Computed values

With r2SCAN+SOC, we obtain for CsBiZn2Br8 (R-3) an energy separation of the spin-split valence bands of 0.00 meV, a valence-band spin-splitting constant of 0.00 eV Å, a conduction-band spin splitting of 0.00 meV and a k-linear conduction-band spin-splitting coefficient of 0.00 eV Å. With r2SCAN+SOC, we obtain for MgV2Co3Sb3 (Cc) an energy separation of the spin-split valence bands of 5 meV and a conduction-band spin splitting of 0.00 meV. With r2SCAN+SOC, we obtain for TaS3 (P21/m) an energy separation of the spin-split valence bands of 0.00 meV, a valence-band spin-splitting constant of 0.00 eV Å, a conduction-band spin splitting of 0.00 meV and a k-linear conduction-band spin-splitting coefficient of 0.00 eV Å. Calculations on RbLiF2 (C2/c) with r2SCAN+SOC yield an energy separation of the spin-split valence bands of 0.00 meV, a valence-band spin-splitting constant of 0.00 eV Å, a conduction-band spin splitting of 0.00 meV and a k-linear conduction-band spin-splitting coefficient of 0.00 eV Å. Calculations on NaLaP4O12 (P21/c) with r2SCAN+SOC yield an energy separation of the spin-split valence bands of 0.00 meV, a valence-band spin-splitting constant of 0.00 eV Å, a conduction-band spin splitting of 0.00 meV and a k-linear conduction-band spin-splitting coefficient of 0.00 eV Å. Calculations on Ba2SiSe5 (Cm) with r2SCAN+SOC yield an energy separation of the spin-split valence bands of 62 meV and a conduction-band spin splitting of 22 meV. With r2SCAN+SOC, we obtain for HAsO2 (Pna21) an energy separation of the spin-split valence bands of 0.00 meV and a conduction-band spin splitting of 55 meV. With r2SCAN+SOC, we obtain for K2PbTeO6 (R3) an energy separation of the spin-split valence bands of 11 meV and a conduction-band spin splitting of 0.00 meV. Calculations on C28H26N2O4Ti (C2) with r2SCAN+SOC yield an energy separation of the spin-split valence bands of 0.00 meV and a conduction-band spin splitting of 0.00 meV. Calculations on Sn4I7Br (P3m1) with r2SCAN+SOC yield an energy separation of the spin-split valence bands of 0.00 meV, a conduction-band spin splitting of 30 meV and a k-linear conduction-band spin-splitting coefficient of 0.52 eV Å. Calculations on CsRb2OCl (Amm2) with r2SCAN+SOC yield an energy separation of the spin-split valence bands of 11 meV and a conduction-band spin splitting of 0.00 meV. With r2SCAN+SOC, we obtain for CdAs2O6 (P-31m) an energy separation of the spin-split valence bands of 0.00 meV, a valence-band spin-splitting constant of 0.00 eV Å, a conduction-band spin splitting of 0.00 meV and a k-linear conduction-band spin-splitting coefficient of 0.00 eV Å.